DFT results

At the DFT-HSE06 level, N_Si at the C49-TiSi2(131)/Si(111) interface (1.3×10¹⁴ per cm²) (remark: another sort of site lies lower; a nearly equal site gives another shift; this method puts another site lower; an idealized interface; the same calculation in r2SCAN failed its lab check) shows an energy with respect to the main interfacial site when replacing Si in the silicon interior of 1.56 eV, an energy at the substitutional site in the third Si atomic layer relative to the main interface site of 0.60 eV, a relative energy (Si site in the 2nd Si atomic layer vs. main interface site) of -0.13 eV, an interfacial interstitial energy relative to the main interface site of -1.11 eV, a site preference energy for Si substitution in the interface, measured from the main interface site of 0.00 eV and a substitutional impurity energy on the Si site in bulk C49-TiSi2, relative to the main interface site of 1.50 eV.

According to r²SCAN with HSE06 band edges, a NiSi2 contact to Si(110), with interfacial Ge (remark: this method failed its lab check) has an electron barrier height of 0.45 eV and a hole barrier height of 0.67 eV.

At the r²SCAN+rVV10 level, a Tl(0001) coating on α-MoB-structured MoB(112) shows a reversible work per unit area to separate the interface into two free surfaces of 1.61 J m-2, a work of adhesion (lesser of the work of separation and twice the metal surface energy) of 0.94 J m-2, a contact angle θ of 0 deg and an interface distance d_int of 2.28 Å.

According to r²SCAN+rVV10, cubic SrF2(111)/trigonal CaO2H2(0001) has a work per unit area to separate the interface into two free surfaces of 0.43 J m-2, a minimum interfacial distance of 1.68 Å and an interfacial dipole of 1.21 eV.

At the r²SCAN+rVV10 level, rhombohedral Ba3As2O8(0001)/cubic ZrO2(111) shows a work per unit area to separate the interface into two free surfaces of 0.33 J m-2, a minimum interfacial distance of 2.92 Å and an interfacial dipole of -0.34 eV.

At the r²SCAN+rVV10 level, Cmcm NbB(010) on Ia-3 Mg3P2(110) (remark: this method failed a lab check: work of separation) shows a work per unit area to separate the interface into two free surfaces of 2.54 J m-2.

According to r²SCAN+rVV10, single-layer WSe2 in contact with Pd(111) has an unrelaxed work of adhesion of 1.166 J m-2, a vertical distance between the monolayer and the surface of 2.441 Å, a WF of the contact of 5.335 eV and a change in E_vac after adding the 2D layer of -0.746 eV.

At the r²SCAN+rVV10 level, a Cd(0001) coating on rock salt-structured VN(110) shows a reversible work per unit area to separate the interface into two free surfaces of 1.57 J m-2, a work of adhesion (lesser of the work of separation and twice the metal surface energy) of 0.92 J m-2, a contact angle θ of 0 deg and an interface distance d_int of 2.31 Å.

According to r²SCAN+rVV10, zircon-type HfSiO4(101)/cubic GaP(110) has a work per unit area to separate the interface into two free surfaces of 0.59 J m-2, a minimum interfacial distance of 2.00 Å and an interfacial dipole of -0.29 eV.

At the r²SCAN+rVV10 level, Fd-3m Ge(111) on I41/amd LuPO4(100) shows a work per unit area to separate the interface into two free surfaces of 0.77 J m-2, a minimum interfacial distance of 2.04 Å and an interfacial dipole of 0.44 eV.

According to r²SCAN+rVV10 with HSE06 band edges, a face-centered cubic Pd(100) contact to tetragonal Ba3SiO5(001) (remark: this method failed a lab check: a barrier's change between two metals on one substrate) has an electron barrier height of 3.32 eV and a hole barrier height of 1.61 eV.

According to r²SCAN+rVV10 with HSE06 band edges, a cubic SrTe(100)/hexagonal MoS2(0001) heterostructure has a valence band lineup (SrTe measured from MoS2) of 0.96 eV and a conduction band lineup (SrTe measured from MoS2) of 1.71 eV.